Computed values

pristine ruthenium (0001) substrate, F atom (bonded to 3 Ru of the surface) of reacted SF4 (split into F3S (on Ru) and F (on Ru)), coverage 0.99 per nm² | PBEsol ΔSCF on r²SCAN+rVV10 geometries (remark: its lab check passed, but had no case like this; other products may be lower) | F 1s binding energy (referenced to the Fermi level, calibrated to one measured line) 683.25 eV
vacancy-compensated Sr-doped Pca2₁ ZrO2, Sr on 3.12% of cation sites and vacancies on 1.56% of O sites, (111) film at -2% biaxial strain, one quasi-random Zr31SrO63 cell | DFT (LDA) (remark: not checked against measurements) | lattice constant a 5.180 Å | lattice constant b 4.987 Å | lattice constant c 5.020 Å